Simulation summary

[GGA-PBEsol] AlInBP3 (P3m1): lowest zone-center optical phonon frequency (negative if imaginary) = 59.23 cm^-1
[EAM (force field)] CuAuZr (P-6m2): lowest zone-center optical phonon frequency (negative if imaginary) = -38.33 cm^-1
[PET-OMat-S (machine-learned potential)] GaAl4N5 (I4/m): lowest zone-center optical phonon frequency (negative if imaginary) = 222.8 cm^-1
[PET-OMat-S (machine-learned potential)] NiFe2Mn (R-3m): lowest zone-center optical phonon frequency (negative if imaginary) = 105.7 cm^-1
[PET-MAD-S 1.6 (machine-learned potential)] RbLiHgF6 (P312): lowest zone-center optical phonon frequency (negative if imaginary) = 64.93 cm^-1
[EAM (force field)] AuPd4W (Pmmm): lowest zone-center optical phonon frequency (negative if imaginary) = 26.16 cm^-1
[GGA-PBEsol] AlY8 (I4/mmm): lowest zone-center optical phonon frequency (negative if imaginary) = 78.16 cm^-1
[GGA-PBEsol] Zr4SnC2Se (P-6m2): lowest zone-center optical phonon frequency (negative if imaginary) = 77.29 cm^-1
[PET-OMat-S (machine-learned potential)] Mn4Al3 (I4/mmm): lowest zone-center optical phonon frequency (negative if imaginary) = 133.8 cm^-1
[GGA-PBEsol] Ir2Si (Fm-3m): lowest zone-center optical phonon frequency (negative if imaginary) = 159.4 cm^-1
[MACE-MPA-0+D3(BJ) (machine-learned potential)] SnLiCsCl6 (P312): lowest zone-center optical phonon frequency (negative if imaginary) = 42.41 cm^-1
[GGA-PBEsol] CaPd2SiP (I4mm): lowest zone-center optical phonon frequency (negative if imaginary) = 97.28 cm^-1